Within DFT-HSE06, tetragonal FeCoGa (I4mm, no. 107) (remark: doubtful: it includes the strain energy of another functional's geometry) is found to have a formation energy of -0.1 eV atom⁻¹. Within DFT-r2SCAN, tetragonal RuIn3 (P42/mnm, no. 136) is found to have a calculated energy band gap of 0.4 eV. cubic Cs2InCrCl6 (Fm-3m, no. 225) (keeping the Cs2InCrBr6 lattice) was studied in r2SCAN50, where its largest single-site spin moment (m_max) equals 3.055 Bohr magnetons. Within DFT-r2SCAN, monoclinic MgCd2Sc6Al3 (C2/m, no. 12) (keeping the MgCd2Sc6In3 lattice) is found to have a K0 of 55 GPa. Within SevenNet-0 (machine-learned potential), tetragonal CeAgCd2 (P42/mmc, no. 131) is found to have a max. Γ phonon freq. (computed cell) of 130.9 cm-1 and a configurational energy (Fm-3m ordering taken as zero) of 71.30 meV/atom. monoclinic C6Cl4S6Fe2 (C2/m, no. 12) (at p = 2 GPa) was studied in rVV10, where its volume per atom equals 22 A^3/atom. Within B3PW91, orthorhombic Ba2HfSTe2Se (Immm, no. 71) is found to have a calculated energy band gap of 1.2 eV. orthorhombic La4GeSi3 (Pmm2, no. 25) was studied in r2SCAN+SOC, where its density of states within about 0.2 eV of the Fermi energy equals 0.853 states/eV per atom. V3Ga3Al2 (Pmmm) was studied in PET-OMAD-S (machine-learned potential), where its GH equals 72.76 GPa, its aggregate Young's modulus Y (VRH) equals 185.1 GPa, its ν_VRH equals 0.272, its polycrystalline longitudinal elastic wave velocity vl equals 6.124 km s⁻¹, its speed of sound (shear waves, polycrystal) equals 3.426 km s⁻¹ and its elastic-constant Debye temperature TD equals 471.9 K. monoclinic CsK2Ag3C6 (C2/m, no. 12) was studied in DFT-PBEsol, where its reciprocal of the direction-averaged inverse hole effective mass equals 0.956 m₀. triclinic PdS2Br6 (P-1, no. 2) was studied in rVV10, where its GH equals 6.16 GPa, its aggregate Young's modulus Y (VRH) equals 16.58 GPa and its ν_VRH equals 0.346. Within DFT (LDA), tetragonal CrHfF6 (I4/mmm, no. 139) (nonmagnetic calculation) (remark: doubtful: it includes the strain energy of another functional's geometry) is found to have an energy referenced to the state obtained from a ferromagnetic (FM) initial guess of 1387 meV per Cr atom. Within DFT-HSE06, TiRh4Zn2Ge (I4mm) is found to have a calculated energy band gap of 0.0 eV. rhombohedral Sc3N (R-3c, no. 167) was studied in DFT-PBEsol, where its density of states within about 0.2 eV of the Fermi energy equals 1.321 states/eV per atom. Fe6CoPt2Rh (P4mm) was studied in MGGAC, where its density of states within about 0.2 eV of the Fermi energy equals 0.573 states/eV per atom, its spin polarization ratio near the Fermi energy equals -54.63 % and its largest single-site spin moment (m_max) equals 3.301 Bohr magnetons. Within rev-vdW-DF2, NbAu2 (P6/mmm) (-3% biaxial strain in the (11-20) plane) (remark: doubtful) is found to have a ⟨vF⟩ of 5.584 10⁵ m/s. Within DFT (LDA), AlB2-type NbB2 is found to have a volume per atom of 9 A^3/atom. triclinic C34H44 (P-1, no. 2) was studied in HSE06+D3 (remark: doubtful), where its reciprocal of the direction-averaged inverse hole effective mass equals 7.178 m₀. orthorhombic Tl4F3Br (Pmmm, no. 47) was studied in DFT-r2SCAN, where its calculated energy band gap equals 1.8 eV. Within DFT-r2SCAN, Bi4Ti3O12 (I4/mmm) (at 5 GPa) is found to have a calculated Eg (direct) of 2.951 eV. rhombohedral TlCrF6 (R-3, no. 148) (+1.5% equibiaxial strain in (0001), other strain components zero) was studied in SOGGA11-X, where its largest single-site spin moment (m_max) equals 2.863 Bohr magnetons. orthorhombic SrCuMnGe2 (F222, no. 22) (F222 atomic arrangement) was studied in DFT (LDA) (remark: not the ground state), where its density of states within about 0.4 eV of the Fermi energy equals 0.601 states/eV per atom, its spin polarization ratio near the Fermi energy equals -5.49 % and its largest single-site spin moment (m_max) equals 2.795 Bohr magnetons. wurtzite CdS (P63mc) (+0.5% uniaxial strain along [1-100]) was studied in DD-r2SCANH, where its calculated energy band gap equals 2.5 eV. Measurements on unstrained CdS (P63mc) find a band gap of 2.5 eV (298 K). In6Al2O (Fm-3m) (on the lattice of Sc6Al2O) was studied in PET-OMat-S (machine-learned potential), where its GH equals 4.14 GPa, its aggregate Young's modulus Y (VRH) equals 12.24 GPa, its elastic stiffness constant C11 equals 100.8 GPa, its elastic stiffness constant C12 equals 97.69 GPa, its elastic stiffness constant C44 equals 7.72 GPa and its ν_VRH equals 0.479.